First-principles data

Calculations on substitutional Sc in fcc nickel (1 in 27) with r2SCAN yield a substitution energy of -0.74 eV. Calculations on Fe substituting for Mn in MnB (space group Cmcm) (1 in 12) with SevenNet-l3i5 (machine-learned potential) yield a substitution energy of 0.36 eV. Calculations on an In atom occupying a Bi lattice site in BiGaNi₅ (space group P4/mmm) (1 in 4) with MACE-MPA-0 (machine-learned potential) yield a substitution energy of -0.26 eV. With r2SCAN, we obtain for a Pd atom occupying a Ni lattice site in NiZr₂Ge₂ (space group C2/m) (1 in 6) a substitution energy of 0.05 eV. Calculations on a Ga atom occupying a Ti lattice site in Pb₂ZrTiO₆ (lead zirconate titanate 50/50) (space group R3m) (1 in 4) with PBEsol yield a substitution energy of 5.61 eV. With vdW-DF3-opt2, we obtain for a Cl atom occupying a B lattice site (site 1 of 3) in W₃Ta₃B₄ (space group Cm) (1 in 12) (remark: doubtful: it includes the strain energy of another functional's geometry) a substitution energy of 5.10 eV. Calculations on a Ga atom occupying a Si lattice site (site 2 of 2) in Pt₄ThLaSi₄ (space group C2/m) (1 in 12) with MS-PBEl (remark: doubtful: it includes the strain energy of another functional's geometry) yield a substitution energy of 0.10 eV. Calculations on an As atom occupying a Sb lattice site in NaKRbSb (space group P3̄m1) (1 in 8) with PBEsol yield a substitution energy of 0.37 eV.